{"compound": "the gas-phase reaction Ir(C5Me5)(CO)2 + NH3 → Ir(NH2)(CO)2 + C5Me5H", "method": "transition-state theory on r²SCAN-D4//PBE0-D3(BJ)", "remark": "not checked against measurements; the saddle lies below the separated products; the barrier from the reactants' complex may be much higher", "log10(k_obs/s⁻¹) under pseudo-first-order conditions, 100 Pa co-reactant, 200 °C": -11.0, "log10(k_obs/s⁻¹) under pseudo-first-order conditions, 100 Pa co-reactant, 300 °C": -8.8, "log10(k_obs/s⁻¹) under pseudo-first-order conditions, 100 Pa co-reactant, 400 °C": -7.3}
{"compound": "gas-phase reaction GeCl3(OPh) → GeCl3 + OPh", "method": "ωB97M(2)//PBE0-D3(BJ)", "remark": "not checked against measurements", "bond dissociation enthalpy (BDE) at 298 K [kJ mol⁻¹]": 293.4}
{"compound": "wurtzite-type Al0.67Sc0.33N substituted with zinc on 18.8% of the cation sites and compensating nitrogen vacancies on 6.25% of the nitrogen sites", "system": "fully relaxed, single Al23Sc16Zn9N45 SQS", "method": "PBEsol", "open-circuit longitudinal sound velocity along the c axis [km s⁻¹]": 7.11}
{"compound": "adlayer of atomic H on Al/Cu-terminated θ-CuAl2(101)", "system": "lateral cell area: 1.41 nm²", "method": "rev-vdW-DF2", "work function for an areal density of 21.3 adsorbates per nm² [eV]": 4.75, "q_Bader per adsorbate (average, 21.3 nm⁻²) [e]": -0.65}
{"compound": "amorphous InGaZnO4 of low density (5.53 g/cm³)", "system": "O atom (bonded to 1 Ga and 2 Zn at 1.84 to 1.96 Å), defect-free, quenched sample 7", "method": "LAK on r²SCAN geometries", "remark": "such values missed their lab check; a learned potential made the glass", "oxygen-17 quadrupolar coupling C_Q [MHz]": 4.40}
{"compound": "Mn substituting for Si at the Σ11 (113)[1-10] symmetric tilt grain boundary in fluorite CoSi2", "system": "1.07 solute atoms per nm²", "method": "LDA + Landauer transport", "remark": "the same calculation in r2SCAN missed its lab check on pure metals' clean boundaries; what a magnetic solute adds depends strongly on the functional; may not be converged", "spin-up channel area-specific resistance [fΩ m²]": 2.79, "specific resistance, ↓ spin channel only [fΩ m²]": 3.52}
{"compound": "N solute at the Ru(0001)∥BLG coincidence-lattice interface", "system": "one solute in every 0.82 nm², 13:16 surface cells coincident, 13.9° twist, graphene lattice strained by -1% and -1%", "method": "r²SCAN+rVV10", "remark": "the same calculation in r2SCAN missed its lab check; an idealized interface, with no sites tried inside the graphene; may not be fully relaxed", "ΔW_sep per solute atom (Rice-Wang), solute on the Ru fracture surface, negative for embrittlement [eV]": -1.30, "W_sep(segregated) − W_sep(clean), solute on the Ru free surface [J/m^2]": -0.25}
{"compound": "process GeFI(g) + e⁻ → GeI(g) + F⁺(g) + 2e⁻", "method": "ωB97M-V//ωB97X-D3(BJ)", "remark": "not checked against measurements", "0 K thermochemical threshold energy [eV]": 22.70}
{"compound": "the aqueous cleavage of the Si-F bond of Si(SiH3)3-F (a cluster model of silicon after a halogen's etch) by water (helped by HF)", "system": "3 further explicit waters, etchant at 1 mol/L, associative path", "method": "PBE0-D3(BJ)/SMD//B3LYP-D4", "remark": "this method missed its lab check; no saddle was found, so a constrained structure stands in for it", "relative Gibbs energy of TS1 (Si-O formation, 25 °C, separated reactants taken as zero) [kJ mol⁻¹]": 65.8}
{"compound": "one Ta atom on free-standing monolayer 1H-WSe2 with two Se vacancies, one in each face and as close as they can be", "system": "at the transition state for passing through", "method": "r²SCAN+rVV10", "ΔE_def(sheet) [eV]": 6.38}
{"compound": "amorphous SiO2 surface with an OH density of 4.1 nm⁻²", "system": "reaction O-H* + O-AlCl2* → (O)2AlCl* + HCl (later ligand exchange; following O-H* + AlCl3 → O-AlCl2* + HCl; the grafted Al is bonded to one O and one OH of the surface), lateral cell area of 1.45 nm²", "method": "transition-state theory on rev-vdW-DF2//r²SCAN+rVV10", "remark": "r2SCAN+rVV10 missed its lab check on barriers; one patch of a glass that a learned potential made; the products lie above the transition state", "decadic logarithm of the kinetic constant for passing over the barrier, k in s⁻¹, at 100 °C": -2.8, "decadic logarithm of the kinetic constant for passing over the barrier, k in s⁻¹, at 200 °C": 0.7, "decadic logarithm of the kinetic constant for passing over the barrier, k in s⁻¹, at 300 °C": 2.9, "decadic logarithm of the kinetic constant for passing over the barrier, k in s⁻¹, at 400 °C": 4.5}
{"compound": "aminated monoclinic HfO2(001), with 3.8 bridging NH2 and 3.8 bridging OH per nm²", "system": "etch step *Hf + *OH + HI(g) → *Hf-I + H2O(g) (HI turning OH into H2O), 1.06 nm² cell", "method": "transition-state theory on ωB97M-V//r²SCAN+rVV10", "remark": "not checked against measurements; the products lie above the transition state; the surface is metastable, as it has a lower form", "log10 r (r in s⁻¹ per free site) from the gas phase at 1 Torr, 25 °C": 2.7, "log10 r (r in s⁻¹ per free site) from the gas phase at 1 Torr, 250 °C": 2.5, "log10 r (r in s⁻¹ per free site) from the gas phase at 1 Torr, 600 °C": 2.5, "log10 of the kinetic constant in s⁻¹ for the adsorbed molecule passing over the barrier at 25 °C": 8.1, "log10 of the kinetic constant in s⁻¹ for the adsorbed molecule passing over the barrier at 250 °C": 9.7, "log10 of the kinetic constant in s⁻¹ for the adsorbed molecule passing over the barrier at 600 °C": 10.6}